[GGA-PBEsol] O-for-N substitution in a monoclinic HfO2(010) stack with TiN(001) electrodes on both sides, in the electrode's outer plane at interface 1, at a site bonded to 5 Ti, 9.4×10¹³ per cm² (remark: one site in one model; not checked against measurements): formation energy with the electron reservoir at the electrode Fermi level and O2 and N2 molecules as the atomic reservoirs = -2.08 eV